DFT results

α-Bi2Rh, r2SCAN-relaxed structure, b < a < c | LAK + Boltzmann transport with a constant relaxation time (remark: the same calculation in r2SCAN missed its lab check on Hall coefficients for a constant mean free path; so anisotropic that a polycrystal's value can lie far from the mean) | direction-averaged ordinary low-field Hall coefficient R_H at 295 K (negative for electrons) -1.43 ×10⁻¹⁰ m³/C
skutterudite rhodium triphosphide, relaxed using the r2SCAN functional | PBEsol + Boltzmann transport with a constant mean free path (remark: the same calculation in r2SCAN missed its lab check; its Fermi surface is small, so slight doping could change this greatly; the mean Hall coefficient's sign depends on the scattering that is assumed) | ordinary Hall coefficient R_0 in the weak-field limit at 295 K (negative for electron-like carriers) -53.6 ×10⁻¹⁰ m³/C
ReSi (P213), r2SCAN structure | r²SCAN + Boltzmann transport with a constant relaxation time (remark: this method missed its lab check on Hall coefficients for a constant mean free path; the mean Hall coefficient's sign depends on the scattering that is assumed) | ordinary Hall coefficient R_0 in the weak-field limit at 295 K (negative for electron-like carriers) -0.336 ×10⁻¹⁰ m³/C
Pd5Ti3 (No. 123), relaxed using the r2SCAN functional | HSE06 + Boltzmann transport with a constant relaxation time (remark: the same calculation in r2SCAN missed its lab check on Hall coefficients for a constant mean free path; the lattice has imaginary phonons at 295 K in one or more functionals; the mean Hall coefficient's sign depends on the scattering that is assumed; so anisotropic that a polycrystal's value can lie far from the mean) | initial slope dρ_H/dB of the ordinary Hall resistivity for B ∥ a at 295 K (negative if electron-like) -3.81 ×10⁻¹⁰ m³/C | ordinary weak-field Hall coefficient at 295 K with the field along the c axis (negative for electron-like carriers) 0.532 ×10⁻¹⁰ m³/C | direction-averaged ordinary low-field Hall coefficient R_H at 295 K (negative for electrons) -2.36 ×10⁻¹⁰ m³/C
Tl2Pd3Se2 (No. 166), relaxed using the r2SCAN functional | r²SCAN with spin–orbit coupling + Boltzmann transport with a constant relaxation time (remark: the same calculation in r2SCAN missed its lab check on Hall coefficients for a constant mean free path) | initial slope dρ_H/dB of the ordinary Hall resistivity for B ∥ a at 295 K (negative if electron-like) -3.39 ×10⁻¹⁰ m³/C | ordinary weak-field Hall coefficient at 295 K with the field along the c axis (negative for electron-like carriers) -2.93 ×10⁻¹⁰ m³/C | direction-averaged ordinary low-field Hall coefficient R_H at 295 K (negative for electrons) -3.23 ×10⁻¹⁰ m³/C
Sn7Ru3 (No. 229), relaxed using the r2SCAN functional | HSE06 + Boltzmann transport with a constant mean free path (remark: the same calculation in r2SCAN missed its lab check) | ordinary Hall coefficient R_0 in the weak-field limit at 295 K (negative for electron-like carriers) 9.44 ×10⁻¹⁰ m³/C
L12 lanthanum tristannide (No. 221), relaxed using the r2SCAN functional | HSE06 + Boltzmann transport with a constant relaxation time (remark: the same calculation in r2SCAN missed its lab check on Hall coefficients for a constant mean free path) | ordinary Hall coefficient R_0 in the weak-field limit at 295 K (negative for electron-like carriers) -0.398 ×10⁻¹⁰ m³/C
Ga2NiLu (No. 63), relaxed using the r2SCAN functional, a the shortest axis and b the longest | PBEsol + Boltzmann transport with a constant relaxation time (remark: the same calculation in r2SCAN missed its lab check on Hall coefficients for a constant mean free path) | initial slope dρ_H/dB of the ordinary Hall resistivity for B ∥ a at 295 K (negative if electron-like) 1.25 ×10⁻¹⁰ m³/C | low-field Hall coefficient R_0 for H ∥ b at T = 295 K 4.67 ×10⁻¹⁰ m³/C | ordinary weak-field Hall coefficient at 295 K with the field along the c axis (negative for electron-like carriers) 3.77 ×10⁻¹⁰ m³/C | direction-averaged ordinary low-field Hall coefficient R_H at 295 K (negative for electrons) 3.23 ×10⁻¹⁰ m³/C
B33 NiZr (No. 63), axes a < c < b | r²SCAN + Boltzmann transport with electron-phonon scattering (remark: this method missed its lab check on Hall coefficients for a constant mean free path; the lattice has imaginary phonons at 295 K in one or more functionals) | initial slope dρ_H/dB of the ordinary Hall resistivity for B ∥ a at 295 K (negative if electron-like) -3.28 ×10⁻¹⁰ m³/C | low-field Hall coefficient R_0 for H ∥ b at T = 295 K -1.93 ×10⁻¹⁰ m³/C | ordinary weak-field Hall coefficient at 295 K with the field along the c axis (negative for electron-like carriers) -2.85 ×10⁻¹⁰ m³/C | direction-averaged ordinary low-field Hall coefficient R_H at 295 K (negative for electrons) -2.69 ×10⁻¹⁰ m³/C | phonon-limited μ_H at 295 K (from directional averages) 11 cm²/(V s)
Nb3Bi2S6 (No. 193), relaxed using the r2SCAN functional | LAK + Boltzmann transport with a constant mean free path (remark: the same calculation in r2SCAN missed its lab check) | initial slope dρ_H/dB of the ordinary Hall resistivity for B ∥ a at 295 K (negative if electron-like) 8.83 ×10⁻¹⁰ m³/C | ordinary weak-field Hall coefficient at 295 K with the field along the c axis (negative for electron-like carriers) 23.9 ×10⁻¹⁰ m³/C | direction-averaged ordinary low-field Hall coefficient R_H at 295 K (negative for electrons) 13.8 ×10⁻¹⁰ m³/C
hafnium diphosphide (No. 62), r2SCAN-relaxed structure, b < a < c | r²SCAN + Boltzmann transport with a constant relaxation time (remark: this method missed its lab check on Hall coefficients for a constant mean free path; the mean Hall coefficient's sign depends on the scattering that is assumed; so anisotropic that a polycrystal's value can lie far from the mean) | initial slope dρ_H/dB of the ordinary Hall resistivity for B ∥ a at 295 K (negative if electron-like) 36.3 ×10⁻¹⁰ m³/C | low-field Hall coefficient R_0 for H ∥ b at T = 295 K -27.0 ×10⁻¹⁰ m³/C | ordinary weak-field Hall coefficient at 295 K with the field along the c axis (negative for electron-like carriers) 8.65 ×10⁻¹⁰ m³/C | direction-averaged ordinary low-field Hall coefficient R_H at 295 K (negative for electrons) 5.97 ×10⁻¹⁰ m³/C
NbGa3 (I4/mmm), r2SCAN structure | PBEsol + Boltzmann transport with a constant relaxation time (remark: the same calculation in r2SCAN missed its lab check on Hall coefficients for a constant mean free path) | initial slope dρ_H/dB of the ordinary Hall resistivity for B ∥ a at 295 K (negative if electron-like) -22.5 ×10⁻¹⁰ m³/C | ordinary weak-field Hall coefficient at 295 K with the field along the c axis (negative for electron-like carriers) 37.3 ×10⁻¹⁰ m³/C | direction-averaged ordinary low-field Hall coefficient R_H at 295 K (negative for electrons) -2.56 ×10⁻¹⁰ m³/C
HgCsBr3 (No. 221), relaxed using the r2SCAN functional | PBEsol + Boltzmann transport with a constant relaxation time (remark: the same calculation in r2SCAN missed its lab check on Hall coefficients for a constant mean free path; without dispersion, so weakly bound layers or chains may lie too far apart; the mean Hall coefficient's sign depends on the scattering that is assumed) | ordinary Hall coefficient R_0 in the weak-field limit at 295 K (negative for electron-like carriers) -61.3 ×10⁻¹⁰ m³/C
Ir2Si (No. 62), r2SCAN-relaxed structure, b < a < c | r²SCAN with spin–orbit coupling + Boltzmann transport with a constant mean free path (remark: the same calculation in r2SCAN missed its lab check; a component's sign depends on the scattering that is assumed) | initial slope dρ_H/dB of the ordinary Hall resistivity for B ∥ a at 295 K (negative if electron-like) 3.96 ×10⁻¹⁰ m³/C | low-field Hall coefficient R_0 for H ∥ b at T = 295 K -0.975 ×10⁻¹⁰ m³/C | ordinary weak-field Hall coefficient at 295 K with the field along the c axis (negative for electron-like carriers) -0.656 ×10⁻¹⁰ m³/C | direction-averaged ordinary low-field Hall coefficient R_H at 295 K (negative for electrons) 0.776 ×10⁻¹⁰ m³/C
Pd3Ca2Ge (No. 166), relaxed using the r2SCAN functional | PBEsol + Boltzmann transport with a constant relaxation time (remark: the same calculation in r2SCAN missed its lab check on Hall coefficients for a constant mean free path; a component's sign depends on the scattering that is assumed) | initial slope dρ_H/dB of the ordinary Hall resistivity for B ∥ a at 295 K (negative if electron-like) -2.84 ×10⁻¹⁰ m³/C | ordinary weak-field Hall coefficient at 295 K with the field along the c axis (negative for electron-like carriers) -1.29 ×10⁻¹⁰ m³/C | direction-averaged ordinary low-field Hall coefficient R_H at 295 K (negative for electrons) -2.32 ×10⁻¹⁰ m³/C
AlY3C3 (No. 51), r2SCAN-relaxed structure, b < a < c | r²SCAN with spin–orbit coupling + Boltzmann transport with a constant mean free path (remark: the same calculation in r2SCAN missed its lab check; without dispersion, so weakly bound layers or chains may lie too far apart; the mean Hall coefficient's sign depends on the scattering that is assumed; so anisotropic that a polycrystal's value can lie far from the mean) | initial slope dρ_H/dB of the ordinary Hall resistivity for B ∥ a at 295 K (negative if electron-like) 4.83 ×10⁻¹⁰ m³/C | low-field Hall coefficient R_0 for H ∥ b at T = 295 K -0.396 ×10⁻¹⁰ m³/C | ordinary weak-field Hall coefficient at 295 K with the field along the c axis (negative for electron-like carriers) 0.365 ×10⁻¹⁰ m³/C | direction-averaged ordinary low-field Hall coefficient R_H at 295 K (negative for electrons) 1.60 ×10⁻¹⁰ m³/C
MnP-type IrSi (Pnma), r2SCAN structure, axes b < a < c | LAK + Boltzmann transport with a constant relaxation time (remark: the same calculation in r2SCAN missed its lab check on Hall coefficients for a constant mean free path; the lattice has imaginary phonons at 295 K in one or more functionals; so anisotropic that a polycrystal's value can lie far from the mean) | initial slope dρ_H/dB of the ordinary Hall resistivity for B ∥ a at 295 K (negative if electron-like) 5.86 ×10⁻¹⁰ m³/C | low-field Hall coefficient R_0 for H ∥ b at T = 295 K 3.04 ×10⁻¹⁰ m³/C | ordinary weak-field Hall coefficient at 295 K with the field along the c axis (negative for electron-like carriers) 3.92 ×10⁻¹⁰ m³/C | direction-averaged ordinary low-field Hall coefficient R_H at 295 K (negative for electrons) 4.27 ×10⁻¹⁰ m³/C
Ni6MgSi6 (No. 191), relaxed using the r2SCAN functional | LAK + Boltzmann transport with a constant relaxation time (remark: the same calculation in r2SCAN missed its lab check on Hall coefficients for a constant mean free path; a component's sign depends on the scattering that is assumed; so anisotropic that a polycrystal's value can lie far from the mean) | initial slope dρ_H/dB of the ordinary Hall resistivity for B ∥ a at 295 K (negative if electron-like) -1.51 ×10⁻¹⁰ m³/C | ordinary weak-field Hall coefficient at 295 K with the field along the c axis (negative for electron-like carriers) 1.02 ×10⁻¹⁰ m³/C | direction-averaged ordinary low-field Hall coefficient R_H at 295 K (negative for electrons) -0.665 ×10⁻¹⁰ m³/C
NiAs-type ScTe (P63/mmc), r2SCAN structure | r²SCAN + Boltzmann transport with a constant mean free path (remark: this method missed its lab check; without dispersion, so weakly bound layers or chains may lie too far apart; so anisotropic that a polycrystal's value can lie far from the mean) | initial slope dρ_H/dB of the ordinary Hall resistivity for B ∥ a at 295 K (negative if electron-like) -2.46 ×10⁻¹⁰ m³/C | ordinary weak-field Hall coefficient at 295 K with the field along the c axis (negative for electron-like carriers) 10.6 ×10⁻¹⁰ m³/C | direction-averaged ordinary low-field Hall coefficient R_H at 295 K (negative for electrons) 1.88 ×10⁻¹⁰ m³/C
Al2Nb3C (No. 213), relaxed using the r2SCAN functional | PBEsol + Boltzmann transport with a constant relaxation time (remark: the same calculation in r2SCAN missed its lab check on Hall coefficients for a constant mean free path) | ordinary Hall coefficient R_0 in the weak-field limit at 295 K (negative for electron-like carriers) -10.7 ×10⁻¹⁰ m³/C
Tl2Au (No. 140), relaxed using the r2SCAN functional | r²SCAN + Boltzmann transport with a constant relaxation time (remark: this method missed its lab check on Hall coefficients for a constant mean free path) | initial slope dρ_H/dB of the ordinary Hall resistivity for B ∥ a at 295 K (negative if electron-like) -4.19 ×10⁻¹⁰ m³/C | ordinary weak-field Hall coefficient at 295 K with the field along the c axis (negative for electron-like carriers) -0.353 ×10⁻¹⁰ m³/C | direction-averaged ordinary low-field Hall coefficient R_H at 295 K (negative for electrons) -2.91 ×10⁻¹⁰ m³/C
InPt2Ca2 (No. 15), relaxed using the r2SCAN functional, b the shortest axis and a the longest | LAK + Boltzmann transport with a constant relaxation time (remark: the same calculation in r2SCAN missed its lab check on Hall coefficients for a constant mean free path; the mean Hall coefficient's sign depends on the scattering that is assumed) | direction-averaged ordinary low-field Hall coefficient R_H at 295 K (negative for electrons) -4.01 ×10⁻¹⁰ m³/C
ZrAl3-type Pd3Mg, relaxed using the r2SCAN functional | HSE06 + Boltzmann transport with a constant relaxation time (remark: the same calculation in r2SCAN missed its lab check on Hall coefficients for a constant mean free path; the mean Hall coefficient's sign depends on the scattering that is assumed) | initial slope dρ_H/dB of the ordinary Hall resistivity for B ∥ a at 295 K (negative if electron-like) -3.13 ×10⁻¹⁰ m³/C | ordinary weak-field Hall coefficient at 295 K with the field along the c axis (negative for electron-like carriers) -3.14 ×10⁻¹⁰ m³/C | direction-averaged ordinary low-field Hall coefficient R_H at 295 K (negative for electrons) -3.13 ×10⁻¹⁰ m³/C
6H-AlCaSi, relaxed using the r2SCAN functional | PBEsol + Boltzmann transport with a constant mean free path (remark: the same calculation in r2SCAN missed its lab check; the mean Hall coefficient's sign depends on the scattering that is assumed; so anisotropic that a polycrystal's value can lie far from the mean) | initial slope dρ_H/dB of the ordinary Hall resistivity for B ∥ a at 295 K (negative if electron-like) 0.704 ×10⁻¹⁰ m³/C | ordinary weak-field Hall coefficient at 295 K with the field along the c axis (negative for electron-like carriers) -1.15 ×10⁻¹⁰ m³/C | direction-averaged ordinary low-field Hall coefficient R_H at 295 K (negative for electrons) 0.086 ×10⁻¹⁰ m³/C